Calculated properties

1. monoclinic strontium silver telluride SrAg₂Te₂ (space group C2/c), (001)-oriented surface, 10.1 Å film: HSE06 electron affinity 2.88 eV
2. Ir8Al7Co (space group Cmmm), middle pair: r2SCAN+rVV10 density of states within about 0.4 eV of the Fermi energy 0.150 states/eV per atom, spin polarisation of the electronic states near the Fermi level 3.08 %, net magnetic moment of the simulation cell (spin only) 5.104 Bohr magnetons, largest on-site spin moment 2.068 Bohr magnetons
3. Ba2CN2Br2 (space group C2/m), (010) surface, 9.2 Å film: HSE06 computed energy gap 4.02 eV
4. tetragonal intermetallic Ti₂TaBi (space group P4/mmm): HSE06 computed energy gap 0.00 eV
5. orthorhombic intermetallic Y₅Ir₂Ga (space group Fmmm), Ta incorporated on the Y sublattice (3-fold site), 1 in 20: vdW-DF density of states within about 0.4 eV of the Fermi energy 0.948 states/eV per atom
6. monoclinic scandium chromium carbide Sc₂CrC₂ (space group C2/m), (001)-oriented surface, 5.5 Å film: PBEsol computed energy gap 0.00 eV
7. hexagonal Ti₃Sn, Cd incorporated on the Sn sublattice, 1 in 6: r2SCAN ΔE_sub 1.31 eV
8. tetragonal intermetallic Pt₈Cu (space group I4/mmm), Ni incorporated on the Pt sublattice (next to 2 Cu and 10 Pt), 12.5% Ni: HISS density of states within about 0.4 eV of the Fermi energy 0.517 states/eV per atom, spin polarisation of the electronic states near the Fermi level -6.97 %, largest on-site spin moment 1.533 Bohr magnetons